First-principles data

1. tetragonal FePd5Cu4 (space group P4/mmm): r2SCAN ε″ (interband, 3 eV) 11, ε″ (interband, 5 eV) 5.3
2. RbKSnO3 (space group C2/c): r2SCAN energy spacing of the two uppermost valence bands 0.00 eV
3. AgNbTeO6 (space group P-31c): r2SCAN with spin–orbit coupling energy separation of the spin-split valence bands 0.00 meV, valence-band spin-splitting constant 0.00 eV Å, conduction-band spin splitting Δ_c 0.00 meV, spin-splitting coefficient α for conduction electrons 0.00 eV Å
4. orthorhombic GdCu2 (space group Imma): r2SCAN plasma energy ħω_p 3.46 eV, rms band velocity at the Fermi level 3.76 ×10⁵ m/s, bulk resistivity × electron mean free path 16.8 ×10⁻¹⁶ Ω m², lowest plasma frequency ω_p 2.96 eV, largest principal plasma frequency 3.81 eV, ρ × λ (best axis) 15.0 ×10⁻¹⁶ Ω m²